Calculated properties

- AgNb₂O₆ (space group Immm, orthorhombic): r2SCAN net spin moment 0.00 Bohr magnetons per atom
- Ti₂Cd₄N (space group P-3m1, trigonal): r2SCAN net spin moment 0.00 Bohr magnetons per atom
- Al₄AsP₃ (space group Pmn2₁, orthorhombic): r2SCAN net spin moment 0.00 Bohr magnetons per atom
- Sr₂Hf₃N₅ (space group P2₁/m, monoclinic): r2SCAN net spin moment 0.00 Bohr magnetons per atom